Calculated properties

- surface reaction CCO_ads → CO_ads + C_ads over Mo(111): rev-vdW-DF2 (remark: this method missed its lab check) activation barrier from the adsorbed reactant 0.72 eV
- surface reaction MoO(HCl)NCl3(ads) → MoONCl3(ads) + HCl(ads) on Mo/N-terminated β-Mo2N(001): harmonic transition-state theory on rev-vdW-DF2 (remark: this method missed its lab check on barriers; only an estimate, as no saddle converged) log10 of the forward rate constant in s⁻¹ (200 °C) 10.4, log10 of the forward rate constant in s⁻¹ (300 °C) 10.8, log10 of the forward rate constant in s⁻¹ (400 °C) 11.1
- a-In–Ga–Zn–O with cation ratio In:Ga:Zn = 5:1:3, In atom (bonded to 6 O; 3.73 Å from the defect) at an O vacancy holding one H (charge +1; as H on metal; the missing O was bonded to 2 In, 1 Ga and 1 Zn; nearest metals In at 2.0 Å, In at 2.2 Å, Zn at 2.5 Å, Ga at 2.8 Å and Zn at 3.6 Å): LAK on r2SCAN geometries (remark: such values missed their lab check, which had only other elements; a learned potential made the glass; the structure isn't a minimum in HSE06) quadrupole coupling C_Q of ¹¹⁵In 183 MHz
- gas-phase ion-pair dissociation e⁻ + GeH2(NH3) → GeH(NH3)⁺ + H⁻ + e⁻: CCSD(T)//ωB97X-D3(BJ) (remark: not checked against measurements) thermochemical threshold energy at 0 K 8.63 eV
- hydroxylated (-111) surface of monoclinic HfO2 with 2.3 terminal OH/nm² and 2.3 bridging OH/nm², band of the Zn-C stretch of CH2 bonded to C and Zn (one mode per cell) at the reacting site after the step O-H* + ZnEt2 → O-ZnEt* + C2H6, in-plane cell area of 1.3 nm²: PBEsol (remark: such values missed their lab check in r2SCAN+rVV10; the product may have lower forms) harmonic wavenumber 542 cm-1
- Al in place of Hf paired with a vacancy of O at the 180° domain wall on (010) in polar orthorhombic (Pca21) Hf0.5Zr0.5O2, with the tetragonal pattern reversed and the polar layers in register, which is locally Pbca, cations ordered in planes that alternate along c, charge +1, defect at (0, 0, 0) and (0.25, -0.25, 0.25) of the non-polar parent's cell, 3-fold O site, one defect per 53 Å² of wall, wall moving with oxygen crossing the cation plane: r2SCAN on r2SCAN+rVV10 geometries (remark: not checked against measurements; a lower path may be missing; uncorrected for its images' field, which can attract the wall) barrier for the wall to step through the defect (easier direction) 0.816 eV, barrier for the wall to step through the defect (harder direction) 0.984 eV, highest overall climb for the wall to pass the defect (easier direction) 1.062 eV, highest overall climb for the wall to pass the defect (harder direction) 1.063 eV
- reduced-density amorphous InGaZnO4 (ρ = 4.75 g cm⁻³), O atom (bonded to 1 In and 3 Ga at 1.92 to 2.51 Å), pristine, quenched model 1: r2SCAN (remark: such values missed their lab check; a learned potential made the glass) quadrupole coupling C_Q of ¹⁷O 3.50 MHz, field-gradient asymmetry η 0.44
- amorphous In-Ga-Zn oxide (In:Ga:Zn = 1:3:2), O atom (bonded to 2 Ga and 1 Zn; 2.83 Å from the defect) at interstitial H (charge -1; as a hydroxyl; nearest metals Ga at 2.4 Å, Zn at 2.5 Å, In at 3.1 Å, Ga at 3.4 Å and Zn at 3.7 Å): r2SCAN (remark: such values missed their lab check; a learned potential made the glass; it may ionize in a larger cell; metals trap two of the electrons, and in HSE06 such forms are almost never as stable as charge +1) quadrupole coupling C_Q of ¹⁷O 5.09 MHz, field-gradient asymmetry η 0.82
- pristine W(110) surface, reaction H2 → H* + H* (dissociative adsorption), A = 1.13 nm² per surface cell: r2SCAN+rVV10 Bader charge of the reacting W atom at the transition state 0.20 e
- SiGe cluster model GeH2(SiH3)-H undergoing Ge-H oxidation by aqueous HO2⁻, oxidation by a one-step mechanism, 1 mol dm⁻³ etchant, 3 explicit water molecules added: ωB97M-V/SMD//B3LYP-D4 (remark: this method missed its lab check) electronic energy of the reactant complex relative to the separated reactants -11.8 kJ/mol, electronic energy of the product complex relative to the separated reactants -384.5 kJ/mol
- missing O atom at the (110) 180° domain wall of ferroelectric orthorhombic Hf0.5Zr0.5O2 (space group Pca2₁), with the tetragonal pattern reversed and the polar layers in register, cations ordered in planes that alternate along c, charge 0, defect at (0.25, 0.25, 0.25) of the non-polar parent's cell, 4-fold O site, one defect per 74 Å² of wall: HSE06 on r2SCAN+rVV10 geometries (remark: not checked against measurements) binding energy to the wall (positive if they attract) 0.033 eV, size of its energy difference between the two domains 0.025 eV
- Mo–Pt pair (neutral atoms, isolated), zero of energy at infinitely separated atoms, lowest electronic state obtained: scalar-relativistic ωB97M-V (remark: not checked against measurements; lacks spin-orbit coupling, which matters here) interaction energy (1.8 Å apart) 2.165 eV, interaction energy (2 Å apart) -1.243 eV, interaction energy (2.2 Å apart) -2.207 eV
- amorphous SiO2 with 4.1 OH per nm², etch step (*O)2SiF2 + PF5(g) → (*O)SiF3 + *OPF4 (PF5 breaking the Si-O back bond; once the site has reacted with 1 HF), at the Si that starts bonded to F at 1.57, F at 1.58, O at 1.59 and O at 1.61 Å, whose 1.59 Å bond breaks, 1.45 nm² cell: rev-vdW-DF2//r2SCAN+rVV10 (remark: r2SCAN+rVV10 missed its lab check on barriers; one patch of a glass that a learned potential made; one site of one small amorphous model; the surface is metastable, as it has a lower form) activation barrier (from the adsorbed state) 1.24 eV, transition-state energy (relative to the separated reactants) 0.80 eV, reverse barrier 1.31 eV, overall barrier (largest rise from any state to a later one) 1.24 eV
- the reaction RuH(PF3)3* → RuH(PF3)2* + PF3* on Ru(0001): RPBE//rev-vdW-DF2 (remark: this method puts whole depositions too far uphill; a bond is so stretched that an adsorbate may be little more than its pieces; a ligand is bound by another atom than usual) reaction energy (each species adsorbed separately) -0.04 eV
- dissociative electron attachment to gas-phase FeO2 yielding O⁻ and FeO: CCSD(T)//ωB97X-D3(BJ) (remark: not checked against measurements; some of this molecule's thresholds have a large triples correction; a ground state's spin is unsure) thermochemical threshold energy at 0 K 2.96 eV
- cubic Pt (space group Fm-3m, #225), diffusion of interstitial F, path: the lowest for long-range travel: RPBE migration barrier 0.60 eV
- nonpolar o-Hf0.5Zr0.5O2 (Pbcn) with a cation-site Sn fraction of 6.25% and uncompensated vacancies on 1.56% of the O sites, fully relaxed Hf15Zr15Sn2O63 supercell, one special quasi-random structure: r2SCAN+rVV10 effective coordination number of Sn 5.1, mean bond length of Sn 2.131 Å, effective coordination number of Hf 5.8, mean bond length of Hf 2.077 Å, effective coordination number of Zr 5.7, mean bond length of Zr 2.093 Å
- Fe–Ta pair (neutral atoms, isolated), energy: CM frame, scattering: classical, potential: repulsive part, state: lowest found: scalar-relativistic MP2 (remark: not checked against measurements; less sure, as one determinant describes the pair poorly; far from CCSD(T), as second order isn't enough) momentum-transfer cross section (at 100 eV) 3.74 Å², momentum-transfer cross section (at 300 eV) 2.55 Å²
- NaPd3O4 (space group Pm-3n), r2SCAN structure: PBEsol mean Fermi velocity 2.93 ×10⁵ m/s
- gas-phase dissociative electron attachment e⁻ + ZnEt(NiPr2) → Zn(NiPr2) + C2H5⁻: PBE0-D3(BJ)//ωB97X-D3(BJ) (remark: not checked against measurements) thermochemical threshold energy at 0 K 3.29 eV
- uncovered TiN(100) surface, reaction MoCl5 → MoCl4* + Cl* (dissociative adsorption), A = 1.16 nm² per surface cell: r2SCAN+rVV10 (remark: its electronic state is in doubt) zero-point correction to the activation barrier (from the adsorbed state) -0.01 eV, zero-point correction to the transition-state energy (relative to the separated reactants) 0.04 eV, zero-point correction to the adsorption energy before reaction 0.05 eV
- gas-phase reaction e + SbH2(SH) → SbH(SH) + H⁺ + 2e: CCSD(T)//ωB97X-D3(BJ) (remark: not checked against measurements) thermochemical threshold energy at 0 K 16.26 eV
- gaseous [GaMe2(SMe)]2: PBE0-D3(BJ) Ga-C distance (centre to ligand) 1.962 Å, Ga-S distance (centre to ligand) 2.401 Å, intrinsic atomic orbital charge on the central Ga 0.67 e, Bader charge on the central Ga 1.32 e, distance between the two central atoms 3.223 Å
- cluster of 2 Ru atoms on freestanding single-layer MoS2 with one S vacancy per 16 top-layer S sites, lowest-energy structure lying parallel to the surface: r2SCAN+rVV10 shortest Ru-Ru distance within the cluster 2.23 Å, shortest distance to a surface S atom 2.31 Å, net Bader charge on the cluster 0.34 e, net Hirshfeld spin moment on the cluster 1.8 μB, adhesion energy against the free cluster frozen in this shape (positive if bound) 5.76 eV
- Mo_1 on Ag(100): r2SCAN+rVV10 distance to the nearest Ag atom (at the easiest hop's saddle) 2.75 Å, height above the clean surface's outermost atom (at the easiest hop's saddle) 2.21 Å, Bader charge (at the easiest hop's saddle) 0.32 e, magnitude of its Hirshfeld spin moment (at the easiest hop's saddle) 4.81 μB
- interstitial C at the Σ3 (112)[1-10] symmetric tilt grain boundary in L12 Al3Sc, solute coverage of one atom per 1.64 nm²: PBEsol (remark: not checked against measurements) segregation energy from an interstitial site in bulk Al3Sc (negative if bound) (most stable site) -0.71 eV
- NbN (space group P-6m2), Co migration by the vacancy mechanism, on N's site, paired with a vacancy of N: r2SCAN Bader charge of Co (in the lowest state) -1.23 e, magnetic moment of Co (in the lowest state) 0.0 μB, relaxation volume (in the lowest state) 9.5 Å³, shortest Co-N distance (in the lowest state) 2.08 Å, shortest Co-Nb distance (in the lowest state) 2.22 Å
- amorphous In-Ga-Zn oxide (In:Ga:Zn = 2:1:3), O atom (bonded to 2 In, 1 Ga and 1 Zn at 1.90 to 2.17 Å), defect-free, quenched sample 2: HSE06 on r2SCAN geometries (remark: such values missed their lab check; a learned potential made the glass) quadrupole coupling C_Q of ¹⁷O -1.58 MHz
- cubic Ga1 Hf1 Ni2 (space group Fm-3m, #225), DFT-r2SCAN optimised crystal structure: LAK mean Fermi velocity 3.83 ×10⁵ m/s
- defect complex of an oxygen vacancy and an added hydrogen atom near the a-SiO2/a-InGaZnO4 heterointerface (model 2), depth in a-InGaZnO4 = 6.6 Å, relative to interface 1: HSE06 (remark: one site in one model; a nearby site is lower; a lower state of another sort isn't counted; a lower structure may be missing; the passivant doesn't stay bonded at the defect; binding against interstitial H probably comes from the glass's unlike sites, not an attraction; includes a wider rearrangement of the stack; its depth differs with its charge; not checked against measurements) binding energy (positive if bound) relative to interstitial H 5.0 Å into the amorphous InGaZnO4 (Fermi level at mid-gap of amorphous InGaZnO4) 1.90 eV
- the gas-phase reaction HfCp2Cl2 + HOSiH2OSiH2OH → Hf(OSiH2OSiH2OH)Cp2Cl + HCl, second reactant: a molecular model of a pair of neighbouring silanols; surface modeled: silica: transition-state theory with Eckart tunneling on PBE0-D3(BJ)//ωB97X-D3(BJ) (remark: not checked against measurements; a proton relay through the neighboring OH wasn't searched, and can be far lower; a lower saddle may exist; overstated, as the saddle lies below the reactants) log10 of the rate constant in cm³ molecule⁻¹ s⁻¹ (100 °C, high-pressure limit) -15.7, log10 of the rate constant in cm³ molecule⁻¹ s⁻¹ (200 °C, high-pressure limit) -16.1, log10 of the rate constant in cm³ molecule⁻¹ s⁻¹ (300 °C, high-pressure limit) -16.3, log10 of the rate constant in cm³ molecule⁻¹ s⁻¹ (400 °C, high-pressure limit) -16.5
- the aqueous cleavage of the Ge-Si bond of Ge(SiH3)(OH)2-SiH3 (a cluster model of SiGe) by water, 3 further explicit waters, in pure water, an alternative to the lowest path found, direct path with no adduct: ωB97M-V/SMD//B3LYP-D4 (remark: this method missed its lab check; ωB97M-V's barriers for Ge and SiGe are far above those from measured etch rates) Gibbs energy barrier at 25 °C (largest rise from the reactants or any minimum reached first) 160.1 kJ/mol